DFT results

Task: estimate the r²SCAN ΔSCF result for an In atom (with a share of the trapped electrons; neighbours O at 2.09, 2.11, 2.22 and 2.33 Å; nearest metal In at 2.86 Å; 2.14 Å from the defect) at an O vacancy (charge 0; the missing O was bonded to 3 In; nearest metals In at 1.9 Å, In at 2.1 Å, In at 2.4 Å, Ga at 3.3 Å and Ga at 3.6 Å) in amorphous InGaZnO4 of low density (4.75 g/cm³) (remark: not checked against measurements; a learned potential made the glass).
Answer: In 3d core-level shift (CLS) from the mean In binding energy in the pristine film -0.08 eV

Task: estimate the r²SCAN result for a Ga atom (with a share of the trapped electrons; neighbours O at 1.85, 1.89 and 1.92 Å; nearest metal Ga at 2.51 Å; 1.54 Å from the defect) at an O vacancy (charge 0; the missing O was bonded to 1 In and 2 Ga; nearest metals Ga at 1.5 Å, Ga at 1.6 Å, In at 2.7 Å, Zn at 3.3 Å and In at 3.5 Å) in amorphous In-Ga-Zn oxide (In:Ga:Zn = 1:3:2) (remark: not checked against measurements; a learned potential made the glass; with the core hole its sign may differ).
Answer: Ga 1s binding energy shift in the initial-state approximation, relative to the Ga mean in the pristine film 0.14 eV and initial-state chemical shift of the Ga 1s XPS binding energy from the same atom's defect-free value 0.12 eV

Task: estimate the HSE result for TaC(001)/m-HfO2(001)/TaC(001) stack with an interstitial O (2.6 Å from the electrode's outer plane at interface 1, 7.5×10¹³ per cm²) (remark: one site in one model; the defect moves or rebonds away from this site).
Answer: electron transfer to the electrode from the defect (QTAIM/Bader), number of electrons -0.94 and net Bader charge of the O atom -1.28 e

Task: estimate the r²SCAN+rVV10 result for an F atom (bonded to Xe) of intact adsorbed XeF2 on (-111)-oriented monoclinic HfO2 after surface hydroxylation (2.3 × 10¹⁴ terminal and 2.3 × 10¹⁴ bridging OH groups/cm²) (coverage 0.76 per nm²) (remark: at best metastable, as a reacted form is lower).
Answer: d(F–Xe) 1.97 Å and height along the surface normal, measured from the adsorbate-free slab's topmost heavy atom 2.7 Å

Task: estimate the r²SCAN-D4//ωB97X-D3(BJ) result for the gas-phase dissociative electron attachment e⁻ + AlHPh → AlPh + H⁻ (remark: not checked against measurements).
Answer: Eth (thermochemical, 0 K) 1.54 eV

Q: What does RPBE//rev-vdW-DF2 give for SiHCl* → SiCl* + H* on the Si-terminated TaSi2(10-12) surface?
A: The forward activation barrier from the adsorbed reactant is 0.01 eV.

Task: estimate the r²SCAN result for H bound to the Al vacancy in Al3Ni2 [P-3m1, trigonal] (the lowest of the inequivalent Al sites, H next to 1 Ni, including the vacancy's formation, H taken from H2 gas, removed Al referred to the pure element) (remark: not checked against measurements).
Answer: E_sol (no ZPE) 2.78 eV and E_sol (with ZPE) 2.80 eV

Q: What does r²SCAN+rVV10 give for the reaction SiH4(g) + H* → SiH3* + H2(g) (exchange with a surface group; the molecule's Si atom gives one of its own H atoms to the leaving group, and takes the surface's) at a surface Si atom on Si(111) surface with H termination (1.15 nm² cell) (remark: not checked against measurements)?
A: The transition-state energy relative to the adsorbed state is 2.37 eV, the relative energy of the transition state (zero = separated reactants) is 2.25 eV, the reverse activation barrier measured from the adsorbed final state is 2.45 eV and the ΔE‡_overall, largest rise from any state to a subsequent one, desorption step included is 2.37 eV.